Computed values

Calculations on monoclinic Ga3Al4As7 (space group Cm) with HSEsol yield a calculated largest eigenvalue gap in the neighborhood of the Fermi level of 1.975 eV and a calculated occupied-unoccupied gap of 1.975 eV.
With DFT-r2SCAN, we obtain for monoclinic Ba11Sr3 (space group C2/m) a density of electronic states g(E) within roughly 0.4 eV on either side of the Fermi level of 1.738 states/eV per atom.
With DFT-PBEsol, we obtain for monoclinic Ba4SnSi2Ge9 (space group Cm) an alloy formation enthalpy from the Cm parent compounds Ba4Sn3Ge9 and Ba4Si3Ge9 of 6.156 meV atom⁻¹.
Calculations on N(i)⁰ in monoclinic Ta2W3Mo2 (space group C2/m) (28-atom cell, chemical potentials of the pure elements) with r2SCAN+D3(BJ)-ATM+SOC (remark: doubtful: it includes the strain energy of another functional's geometry) yield a formation energy of -0.58 eV.
With GFN1-xTB (tight binding), we obtain for Mg(Nb) in 1T-NbS2 (11.1% Mg-doped) (remark: doubtful: it relaxed to a cell whose proportions differ from the given one's by over 8%) a density of electronic states g(E) within roughly 0.4 eV on either side of the Fermi level of 0.925 states/eV per atom.
With DFT-HSE06, we obtain for a (11-20) slab of rhombohedral In5N3As2 (space group R-3m) (thickness t = 5.2 Å) a calculated direct gap Eg,dir of 0.280 eV.
Calculations on Bi(Sb) (next to 4 Ga) in trigonal Ga5AlAs4Sb2 (space group P3m1) (substituted fraction x = 1/8) with HISS+SOC yield a calculated occupied-unoccupied gap of 0.046 eV.
Calculations on S(N) (site 2 of 4) in monoclinic MgAl6HfN8 (space group C2/m) (substituted fraction x = 1/16) with SevenNet-l3i5+D3(BJ) (machine-learned potential) yield a substitution energy of 3.08 eV.
Calculations on Te(Se) (site 1 of 2) in a sheet of In2SSe2 (substituted fraction x = 1/8) with DFT-HSE06 yield a calculated largest eigenvalue gap in the neighborhood of the Fermi level of 1.987 eV and a calculated occupied-unoccupied gap of 1.987 eV.
With r2SCAN+D3(BJ)-ATM, we obtain for Sn substituting for P (site 3 of 5) in In6Al2P5As3 (space group P1) (1 in 10) (remark: doubtful: it includes the strain energy of another functional's geometry) a substitution energy of 1.83 eV.
With DFT (LDA), we obtain for hexagonal VNi6Ge6 (space group P6/mmm) a total magnetic moment per atom of 0.16 Bohr magnetons per atom.
With DFT-HSE06, we obtain for a (001) slab of tetragonal CaIr4Si2 (space group P42/mnm) (thickness t = 7.6 Å) a density of electronic states g(E) within roughly 0.2 eV on either side of the Fermi level of 0.484 states/eV per atom.
Calculations on a (100) slab of tetragonal TaNbSn (space group I4mm) (thickness t = 5.3 Å) with HISS+SOC yield an electron work function of 3.86 eV.
Calculations on As substituting for P in CoPO4 (space group Pnma) (12.5% As) with PBEsol+DMFT (remark: not the ground state) yield a largest local d moment surviving at long times in the paramagnet of 3.738 μB and a largest instantaneous d-shell magnetic moment of 3.768 μB.
Calculations on Ta(In) in Bi2Te3-type In2Te3 (space group R-3m) (25% Ta-doped) with optB88-vdW yield a density of electronic states g(E) within roughly 0.4 eV on either side of the Fermi level of 0.591 states/eV per atom.
With DFT-HSE06, we obtain for a (10-11) slab of rhombohedral RuNi2Cu2 (space group R-3m) (thickness t = 4.4 Å) an electron work function of 4.59 eV.
With DFT-r2SCAN, we obtain for tetragonal Sc3Ni2Ga (space group P4/mmm) a density of electronic states g(E) within roughly 0.2 eV on either side of the Fermi level of 0.609 states/eV per atom.
With MVS, we obtain for a sheet of orthorhombic MoSSe (space group Pnnm) (layer count 3) an electron affinity (EA) of 4.25 eV.
With DFT-HSE06, we obtain for a (100) slab of tetragonal CaZn3Al (space group I4mm) (thickness t = 4.2 Å) a calculated band-gap energy of 0.00 eV.
Calculations on Ta(Cd) in orthorhombic Cd2GeAs4 (space group Pnma) (substituted fraction x = 1/8) with PET-OMAD-S (machine-learned potential) yield a substitution energy of 1.31 eV.
With DFT-PBEsol, we obtain for Pt(Al)⁰ in tetragonal MgPt2Al (space group P4/mmm) (supercell size: 32 atoms) a density of electronic states g(E) within roughly 0.4 eV on either side of the Fermi level of 0.262 states/eV per atom.
Calculations on Sn substituting for Ga in CaMgGa2 (space group P4/mmm) (1 in 16) with DFT-HSE06 yield a density of electronic states g(E) within roughly 0.4 eV on either side of the Fermi level of 0.298 states/eV per atom.
With optB88-vdW, we obtain for V(Se)⁰ (site 4 of 4) in trigonal SnPt2S2Se4 (space group P3m1) (36-atom cell, chemical potentials of the pure elements) (remark: doubtful: it includes the strain energy of another functional's geometry) a formation energy of 1.78 eV.
Calculations on monoclinic Al4Se3STe2 (space group Cm) with B1WC yield a calculated band-gap energy of 3.36 eV.